First-principles data

RPBE + transition-state theory with r2SCAN vibrations gives atomic Si(ads) on the Si-terminated (210) plane of CsCl-type RuSi (ideal cut, lowest-energy termination) (remark: the same calculation in r2SCAN missed its lab check on pure metals' adatoms; this ideal face wouldn't be stable in equilibrium) a decimal logarithm of the defect diffusivity in cm²/s for surface migration across [001] at 300 °C of -10.6.
PBEsol + transition-state theory with r2SCAN vibrations predicts that a native Si interstitial in orthorhombic lutetium monosilicide (space group Cmcm, No. 63) (remark: the same calculation in r2SCAN missed its lab check on diffusion in compounds) has a lg D of the migrating defect in the [010] direction (b axis), D in cm² s⁻¹, 300 °C of -15.1.
r2SCAN + transition-state theory with r2SCAN vibrations predicts that the Al adatom on the C2/m CuAl(201̄) slab terminated by a plane of Al and Cu atoms (ideal cut, cell with β = 125°) (remark: this method missed its lab check on pure metals' adatoms; another, rearranged cut of this plane is lower; this ideal face wouldn't be stable in equilibrium) has a lg D_defect (D in cm²/s, 300 °C, along [01̄0]) of -8.7.
PBEsol + transition-state theory with r2SCAN vibrations predicts that atomic Si(ads) on the Si-terminated (010) plane of CrB-type ZrSi (ideal cut, lowest-energy termination) (remark: the same calculation in r2SCAN missed its lab check on pure metals' adatoms) has a decimal logarithm of the defect diffusivity in cm²/s for surface migration across [001] at 300 °C of -10.2, a log10 of the surface mass-transport diffusivity δD (cm³/s) at 100 °C across [001], stoichiometric crystal of -30.4, a log10 of the surface mass-transport diffusivity δD (cm³/s) at 300 °C across [001], stoichiometric crystal of -23.1 and a log10 of the surface mass-transport diffusivity δD (cm³/s) at 400 °C across [001], stoichiometric crystal of -21.1.
RPBE + transition-state theory with r2SCAN vibrations gives a native Cu interstitial in trigonal Cu₂Al₃ (space group P3̄m1, No. 164) (remark: the same calculation in r2SCAN missed its lab check on diffusion in compounds) a log10 of the basal-plane defect diffusion coefficient in cm²/s at 300 °C of -9.8.
PBEsol + transition-state theory with r2SCAN vibrations gives Sc on Si's site paired with one Si vacancy in ScSi (space group Cmcm) (remark: the same calculation in r2SCAN missed its lab check on diffusion in compounds) a lg D of the migrating defect in the [010] direction (b axis), D in cm² s⁻¹, 300 °C of -32.0.
PBEsol + transition-state theory with r2SCAN vibrations predicts that a native Ta interstitial in tetragonal tantalum trialuminide (space group I4/mmm, No. 139) (D022 structure) (remark: the same calculation in r2SCAN missed its lab check on diffusion in compounds; its lowest form is Ta on Al's site plus Al interstitial) has a log10 of the defect diffusion coefficient along the c axis in cm²/s at 300 °C of -20.8.
RPBE + transition-state theory with r2SCAN vibrations predicts that the aluminum vacancy on a D022-structured Al₃Nb surface with (110) orientation and an outermost Al layer (ideal cut, lowest-energy termination) (remark: the same calculation in r2SCAN missed its lab check on pure metals' adatoms) has a lg D_defect (D in cm²/s, 300 °C, along [1̄10]) of -8.3, a common logarithm of the surface mass-transport product δD (cm³/s) for diffusion along [1̄10] in stoichiometric material at 100 °C of -35.8, a common logarithm of the surface mass-transport product δD (cm³/s) for diffusion along [1̄10] in stoichiometric material at 300 °C of -26.6 and a common logarithm of the surface mass-transport product δD (cm³/s) for diffusion along [1̄10] in stoichiometric material at 400 °C of -24.0.
r2SCAN + transition-state theory with r2SCAN vibrations gives V_Ti-V_Si divacancy in orthorhombic titanium disilicide (space group Fddd, No. 70) (with a the shortest axis and c the longest) (remark: this method missed its lab check on diffusion in compounds; a lower path may exist) a lg D of the migrating defect in the [010] direction (b axis), D in cm² s⁻¹, 300 °C of -16.0.
r2SCAN + transition-state theory with r2SCAN vibrations predicts that a missing aluminum atom on the P21/m AuAl(101̄) surface terminated by a mixed aluminum–gold layer (ideal cut, lowest-energy termination, cell with β = 92°) (remark: this method missed its lab check on pure metals' adatoms; a lower path may exist; a lower form of the defect may exist; may depend on the cell's size; this ideal face wouldn't be stable in equilibrium) has a decimal logarithm of the defect diffusivity in cm²/s for surface migration across [010] at 300 °C of -11.6, a log10 of the surface mass-transport diffusivity δD (cm³/s) at 100 °C across [010], stoichiometric crystal of -34.0, a log10 of the surface mass-transport diffusivity δD (cm³/s) at 300 °C across [010], stoichiometric crystal of -25.4 and a log10 of the surface mass-transport diffusivity δD (cm³/s) at 400 °C across [010], stoichiometric crystal of -23.0.
r2SCAN + transition-state theory with r2SCAN vibrations gives the Rh adatom on the MnP-type RhSi(101) surface with mixed Rh/Si termination (top atoms shifted to the lowest form found in the cut's own cell) (remark: this method missed its lab check on pure metals' adatoms; uses lower magnetic states in which it wasn't relaxed) a lg D_defect (D in cm²/s, 300 °C, along [010]) of -13.7, a common logarithm of the surface mass-transport product δD (cm³/s) for diffusion along [010] in stoichiometric material at 100 °C of -43.4, a common logarithm of the surface mass-transport product δD (cm³/s) for diffusion along [010] in stoichiometric material at 300 °C of -31.7 and a common logarithm of the surface mass-transport product δD (cm³/s) for diffusion along [010] in stoichiometric material at 400 °C of -28.5.
PBEsol + transition-state theory with r2SCAN vibrations predicts that the Hf vacancy on Al-terminated D022 Al3Hf(112) (top atoms shifted to the lowest form found in the cut's own cell) (remark: the same calculation in r2SCAN missed its lab check on pure metals' adatoms; may not be converged with the cell's size; an unusually large prefactor, for which the harmonic approximation is untested) has a lg D_defect (D in cm²/s, 300 °C, along [111̄]) of -39.6.
PBEsol + transition-state theory with r2SCAN vibrations predicts that the Li atom adsorbed on the Al/Li-terminated (111) surface of L1_2 Al₃Li (top atoms shifted to the lowest form found in the cut's own cell) (remark: the same calculation in r2SCAN missed its lab check on pure metals' adatoms; this form of the face wouldn't be stable in equilibrium) has a decimal logarithm of the defect diffusivity in cm²/s for surface migration across [101̄] at 300 °C of -4.2.
RPBE + transition-state theory with r2SCAN vibrations gives a native Si interstitial in orthorhombic dinickel silicide (space group Pnma, No. 62) (remark: the same calculation in r2SCAN missed its lab check on diffusion in compounds; its lowest form is Si on Ni's site plus Ni interstitial) a log₁₀ of the defect's own diffusivity parallel to a (cm²/s, not multiplied by defect concentration) at 300 °C of -8.1.
RPBE + transition-state theory with r2SCAN vibrations predicts that an adsorbed Ca atom on the Ca termination of C15 Al₂Ca(100) (ideal cut, lowest-energy termination) (remark: the same calculation in r2SCAN missed its lab check on pure metals' adatoms; this ideal face wouldn't be stable in equilibrium) has a log₁₀[D/(cm² s⁻¹)] of the defect itself at 300 °C in the faster of two perpendicular surface directions of -6.5, a base-10 logarithm of the surface mass diffusivity δD in cm³/s for the stoichiometric crystal at 100 °C, along the faster of two orthogonal in-plane directions of -23.6, a base-10 logarithm of the surface mass diffusivity δD in cm³/s for the stoichiometric crystal at 300 °C, along the faster of two orthogonal in-plane directions of -18.4 and a base-10 logarithm of the surface mass diffusivity δD in cm³/s for the stoichiometric crystal at 400 °C, along the faster of two orthogonal in-plane directions of -17.0.
PBEsol + transition-state theory with r2SCAN vibrations predicts that Si vacancy in LaSi2 (space group I41/amd) (remark: the same calculation in r2SCAN missed its lab check on diffusion in compounds) has a log10 of the defect diffusion coefficient along the c axis in cm²/s at 300 °C of -4.9.
r2SCAN + transition-state theory with r2SCAN vibrations predicts that Mo vacancy in Al8Mo3 (space group C2/m) (cell with β = 101°) (remark: this method missed its lab check on diffusion in compounds; a lower path may exist; uses lower magnetic states in which it wasn't relaxed; the path runs obliquely to this direction) has a log₁₀ of the defect's own diffusivity parallel to a (cm²/s, not multiplied by defect concentration) at 300 °C of -39.8.
r2SCAN + transition-state theory with r2SCAN vibrations predicts that Zr on Al's site paired with one Al vacancy in Al3Zr (space group I4/mmm) (D023 structure) (remark: this method missed its lab check on diffusion in compounds) has a log10 of the basal-plane defect diffusion coefficient in cm²/s at 300 °C of -14.2.
r2SCAN + transition-state theory with r2SCAN vibrations predicts that a native Ni interstitial in orthorhombic Ni₅Al₃ (space group Cmmm, No. 65) (with the a axis shorter than b) (remark: this method missed its lab check on diffusion in compounds) has a lg D of the migrating defect in the [010] direction (b axis), D in cm² s⁻¹, 300 °C of -6.1.
PBEsol + transition-state theory with r2SCAN vibrations predicts that Si_Ta–V_Ta defect complex in tetragonal ditantalum silicide (space group I4/mcm, No. 140) (remark: the same calculation in r2SCAN missed its lab check on diffusion in compounds; a lower path may exist) has a log10 of the basal-plane defect diffusion coefficient in cm²/s at 300 °C of -34.1.
PBEsol + transition-state theory with r2SCAN vibrations predicts that the Al vacancy on Al-terminated fluorite PtAl2(111) (ideal cut, lowest-energy termination) (remark: the same calculation in r2SCAN missed its lab check on pure metals' adatoms) has a decimal logarithm of the defect diffusivity in cm²/s at 300 °C of -9.7, a base-10 logarithm of the surface mass-transport coefficient δD in cm³ s⁻¹ at 100 °C, stoichiometric material of -37.4, a base-10 logarithm of the surface mass-transport coefficient δD in cm³ s⁻¹ at 300 °C, stoichiometric material of -27.5 and a base-10 logarithm of the surface mass-transport coefficient δD in cm³ s⁻¹ at 400 °C, stoichiometric material of -24.7.
RPBE + transition-state theory with r2SCAN vibrations predicts that a native Si interstitial in tetragonal diplatinum silicide (space group I4/mmm, No. 139) (remark: the same calculation in r2SCAN missed its lab check on diffusion in compounds; a lower path may exist) has a log10 of the defect diffusion coefficient along the c axis in cm²/s at 300 °C of -12.5.
r2SCAN + transition-state theory with r2SCAN vibrations predicts that the Al vacancy on Al/Mo-terminated A15 Mo3Al(100) (ideal cut, lowest-energy termination) (remark: this method missed its lab check on pure metals' adatoms; a lower path may exist; may include the magnetism of the slab's underside; uses lower magnetic states in which it wasn't relaxed; this ideal face wouldn't be stable in equilibrium) has a log₁₀[D/(cm² s⁻¹)] of the defect itself at 300 °C in the faster of two perpendicular surface directions of -19.2, a base-10 logarithm of the surface mass diffusivity δD in cm³/s for the stoichiometric crystal at 100 °C, along the faster of two orthogonal in-plane directions of -68.4, a base-10 logarithm of the surface mass diffusivity δD in cm³/s for the stoichiometric crystal at 300 °C, along the faster of two orthogonal in-plane directions of -46.9 and a base-10 logarithm of the surface mass diffusivity δD in cm³/s for the stoichiometric crystal at 400 °C, along the faster of two orthogonal in-plane directions of -41.0.